Simulation summary

compound & space group & functional & electron density-of-states effective mass [m₀] & effective DOS Nc (T = 300 K) [cm^-3] & ΔE to next CB [eV] & effective mass (holes) [m₀] & valence band DOS mass [m₀] & VB effective density of states at 300 K [cm^-3] \\
\hline
AgInSnSe3 & Cmcm & r2SCAN+rVV10 & 0.70 & 1.5e+19 & 0.38 & 0.51 & 1.4 & 4.3e+19 \\